Calculated properties

r2SCAN+U+rVV10 gives RbNiIrCl6 in P312 an effective mass of electrons of 25.00 m0.

r2SCAN+U predicts that CuMgPt2O6 in Cmmm has a Mg quadrupolar coupling magnitude of 11.0 MHz and a highest zero-field quadrupole resonance frequency of the Mg nuclei of 3.25 MHz.

DFT-r2SCAN gives AgP2O6 in Cmcm a splitting between the top valence band and the next same-spin band of 0.00 eV.

DFT-r2SCAN predicts that Ba2CuTaS5 in Cmc21 has a minimum Cu–S interatomic distance of 2.27 Å, a minimum Ta–S interatomic distance of 2.37 Å and a minimum Ba–S interatomic distance of 3.02 Å.

DFT-r2SCAN gives C12H8Cl6O2 in P-1 a r2SCAN E_g w/o SOC of 3.50 eV.

DFT-r2SCAN predicts that Ba3Rh2O9 in R-3c has a 5p-projected electron count per Ba site in the occupied bands of 5.9, a VBM-referenced center of mass of the occupied Ba 5p partial DOS of -10.71 eV, a 4d-projected electron count per Rh site in the occupied bands of 6.5, a VBM-referenced center of mass of the occupied Rh 4d partial DOS of -4.58 eV, a 2p-projected electron count per O site in the occupied bands of 4.9 and a VBM-referenced center of mass of the occupied O 2p partial DOS of -2.31 eV.

DFT-r2SCAN gives FeNi2Zn in Cmmm a μ_0M_s of 1.03 T and a spin polarization P at the Fermi energy of -32 %.

r2SCAN+rVV10 predicts that C14H19NO5 in P-1 has a 2p-projected electron count per N site in the occupied bands of 3.2 and a VBM-referenced center of mass of the occupied N 2p partial DOS of -4.64 eV.

DFT-HSE06 predicts that Mn3P4 in C2/m has a theoretical electronic band gap of 0.00 eV.

DFT-r2SCAN predicts that L12 Pd3Sn has a real part of the dielectric function at 633 nm of -13 and an imaginary part of the relative permittivity at 633 nm of 36.

DFT-r2SCAN predicts that TlCuPSe3 in P21/c has a conduction-band effective mass at 8° from the a axis of 0.45 m0, an electron effective mass along b of 0.68 m0 and an effective electron mass at 8° to the ab-plane normal of 0.69 m0.

DFT-r2SCAN predicts that Rh2AgSn in Fm-3m has an ε_2^inter(3 eV) of 11 and an ε_2^inter(5 eV) of 6.4.

r2SCAN+rVV10 gives PdGeS3 in Cmc21 a theoretical smallest direct band-gap energy E_g,dir of 1.20 eV.

DFT-r2SCAN predicts that Sr9In3N2 in P-3m1 has a mean atoms-in-molecules (AIM) basin volume for Sr of 23.7 Å3, a mean atoms-in-molecules (AIM) basin volume for In of 64.9 Å3 and a mean atoms-in-molecules (AIM) basin volume for N of 21.2 Å3.

DFT-r2SCAN gives KLaCdO3 in P21/m a valence-band separation E_v1 − E_v2 of 0.00 eV.

DFT-r2SCAN gives Mg2TiSn in P4/mmm an unscreened free-electron (Drude) plasma energy of 2.49 eV, a lowest volume plasmon energy E_p of 13.79 eV, a solar energy absorption of an opaque layer of 48 %, a fraction of daylight transmitted by a 10-nm-thick film of 22 % and a mean interband ε″ (800–2500 nm) of 19.

r2SCAN+rVV10 predicts that the 155Gd Mössbauer spectrum of Gd6BCl12 in R-3 has a gadolinium isomer shift δ_IS (rel. to source in SmPd3 matrix) of 0.53 mm/s, a quadrupolar coupling constant at the Gd nucleus of -2.96 mm/s, a zz component of the Gd electric-field-gradient tensor in its principal axis system of -6.73 ×10²¹ V/m² and an asymmetry parameter of the electric field gradient at Gd of 0.69.

DFT-HSE06 predicts that CsKPtF6 in P-31c has a theoretical electronic band gap of 5.15 eV.

DFT-r2SCAN gives RbAu(SO4)2 in C2/m a theoretical E_g^dir (with SOC) of 1.76 eV.

DFT-r2SCAN predicts that Mn2RuSi in Pmm2 has an average Bader charge of Mn of 0.44 e, an average Bader charge of Ru of -0.87 e and an average Bader charge of Si of -0.01 e.

DFT-r2SCAN gives SrYPt2P2 in P-3m1 a D(E_F) of 0.18 per eV per atom.

DFT-r2SCAN predicts that Ba6Au3N2 in I4/mmm has a N(E_F) including spin-orbit coupling of 0.53 per eV per atom.

r2SCAN+U predicts that Mn2HfTaO8 in Cmmm has a D(E_F) of 0.15 per eV per atom.

r2SCAN+SOC gives Ca10AlTi8TaSi10O50 in P-1 a spin-orbit-induced spin splitting in the valence band of 0.00 meV, a k-linear spin-splitting coefficient of the valence band of 0.00 eV Å, a conduction band spin-splitting energy of 0.00 meV and a conduction-band spin-splitting constant α of 0.00 eV Å.

DFT-r2SCAN gives CaBiIn2O6 in R3 an atomic volume of 13.8 Å³ per atom.

r2SCAN+rVV10 shifted to the HSE06 gap gives KPb2ScCl8 in P2/m an absorption threshold for vertical transitions at α = 1 μm⁻¹ of 4.38 eV, a theoretical absorption onset relative to the band gap of 0.17 eV, an absorption threshold for vertical transitions at α = 10 μm⁻¹ of 4.65 eV, an α at 589 nm (direct transitions only) of 0.00 per μm and a limiting efficiency of a 0.5-micrometre-thick solar cell based on the direct absorption spectrum of 0.0 %.

DFT-r2SCAN predicts that HoRh in Pm-3m (remark: metallic, and in good metals electrons carry most of the heat) has an electronic thermal conductivity from the Wiedemann–Franz law at room temperature of 120 W/mK, a bulk/shear modulus ratio of 3.21, a longitudinal wave speed c_L of 3.92 km s⁻¹, a shear wave velocity of 1.84 km s⁻¹, an average elastic wave velocity v_m of 2.07 km s⁻¹, a Debye temperature θ_D of 229 K and a κ_ph,min of 0.59 W/mK.

DFT-r2SCAN gives Hf2Rh5GaB2 in P4/mbm an ε_2^inter(0.5 eV) of 28, an ε_2^inter(0.75 eV) of 23, an ε_2^inter(1 eV) of 21, an ε_2^inter(1.25 eV) of 19, an ε_2^inter(1.5 eV) of 22 and an ε_2^inter(2 eV) of 19.

r2SCAN+rVV10 predicts that RbBaYCl6 in P-31c has a VBM-referenced center of mass of the occupied Cl 3p partial DOS of -0.93 eV.

DFT-r2SCAN gives Ti2Co2Pt in P4/mbm a shortest Co–Co bond length of 2.31 Å, a minimum Ti–Co interatomic distance of 2.41 Å and a minimum Co–Pt interatomic distance of 2.69 Å.

DFT-r2SCAN predicts that MnNi2Zn in Fm-3m has a bulk modulus B_0 of 163 GPa.

r2SCAN+rVV10 predicts that ordered K0.5Na1.5PaSe3 in C2/m has an atomic volume of 27.5 Å³ per atom.